Calculated properties

At the DSH level, BaPb2F5I (P4/nmm) shows a computed maximum gap around the Fermi energy of 4.873 eV and a computed energy separation between the highest filled and lowest empty states of 4.873 eV.

According to SOGGA, a zinc dopant on a platinum site (next to 4 Cu and 8 Pt) in tetragonal CuPt6Sb (P4/mmm) (1 of 24 replaced) (remark: doubtful: it includes the strain energy of another functional's geometry) has a substitution energy E_sub of -0.82 eV.

At the DFT-HSE06 level, a phosphorus dopant on a sulfur site in triclinic Ag2BaSiSTe3 (P1) (1 of 4 replaced) shows a computed maximum gap around the Fermi energy of 0.837 eV and a computed energy separation between the highest filled and lowest empty states of 0.000 eV.

According to DFT-r2SCAN, the neutral hydrogen interstitial in rhombohedral In2YRbCl6 (R3) (30-atom cell, μi = μi(pure element)) (remark: doubtful: it includes the strain energy of another functional's geometry) has a defect formation enthalpy ΔHf of 1.54 eV.

According to RS-DDH, tetragonal Cd3Se2Te (I-4m2) has a computed maximum gap around the Fermi energy of 1.414 eV and a computed energy separation between the highest filled and lowest empty states of 1.414 eV.

At the DFT-HSE06 level, a (100) surface slab of Al3Ti2 (~8 Å thick ({110} of the parent cubic lattice), outermost Al replaced by Mg) shows a work function of 3.37 eV.

According to vdW-DF3-opt1, orthorhombic IrRuMo4W2 (Pmmm) has an atomic volume of 15.3 A^3/atom.

According to r2SCAN+SOC, the (110) face of cubic BiAgMg (F-43m) (d_slab = 16.4 Å) has a mean density of states in a window of roughly ±0.2 eV centred on EF of 0.143 states/eV per atom.